Simulation summary

We ran DFT (PBEsol) on HfTiZr2Ta4Ge4 (space group P4mm, #99) ((1,1) superlattice) and found that its E_form is -0.63 eV per atom.

When Cu2CrSbTe4 (space group R-3m) (2 + 2 superlattice) is calculated with DFT-LDA (remark: doubtful: it includes the strain energy of another functional's geometry), the E_form is 0.40 eV per atom.

We ran DFT (PBEsol) on ScAlSb2 (space group P63mc) and found that its E_form is -0.31 eV per atom.

We ran WC on the Ba-Ag-Al compound BaAg2Al (space group Cmcm, #63) (remark: doubtful: it includes the strain energy of another functional's geometry) and found that its E_form is -0.22 eV per atom.

We ran r2SCAN+D4 on MgSiAsP (space group P-4) (2 + 2 superlattice) and found that its E_form is -0.47 eV per atom.

When the Hf-Os-Al-In compound Hf4Os2Al3In3 (space group P-6m2, #187) ((1,1) superlattice) is calculated with PET-OMAD-S (machine-learned potential), the E_form is -0.26 eV per atom.

We ran DFT-LDA on the Sc-Ag-Cu compound Sc2AgCu (space group Cmcm, #63) (remark: doubtful: it includes the strain energy of another functional's geometry) and found that its E_form is -0.24 eV per atom.

We ran PET-OMat-S (machine-learned potential) on the Y-Ru-Ni compound YRu3Ni2 (space group P6/mmm, #191) and found that its E_form is -0.10 eV per atom.

We ran r2SCAN+D3(BJ) on USbAsO6 (space group Cm, #8) ((1,1) superlattice) and found that its E_form is -2.20 eV per atom.

We ran DFT-LDA on niobium zirconium titanium silicide (Nb2ZrTiSi4) (space group Pm, #6) (remark: doubtful: it includes the strain energy of another functional's geometry) and found that its E_form is -0.76 eV per atom.

We ran DFT-LDA on Ta4ReWMnCr (space group Pmm2, #25) ((1,1) superlattice) (remark: doubtful: it includes the strain energy of another functional's geometry) and found that its E_form is -0.16 eV per atom.

We ran PET-OMat-S (machine-learned potential) on LaZnAlGaGe (space group P4mm) (2 + 2 superlattice) and found that its E_form is -0.45 eV per atom.

We ran MACE-MPA-0 (machine-learned potential) on MnCdSe2 (space group P-6m2) (2 + 2 superlattice) (remark: not the ground state) and found that its E_form is -0.43 eV per atom.

We ran optPBE-vdW on cobalt gallium germanide (Co2GaGe) (space group Fm-3m, #225) and found that its E_form is -0.12 eV per atom.

When the Co-Cu-Ni-Ag compound Co2Cu2NiAg (space group Amm2, #38) ((1,1) superlattice) is calculated with vdW-DF-cx (remark: doubtful: it includes the strain energy of another functional's geometry), the E_form is 0.30 eV per atom.

We ran SevenNet-0 (machine-learned potential) on the Fe-Pt-Ni compound FePtNi2 (space group I-4m2, #119) and found that its E_form is -0.11 eV per atom.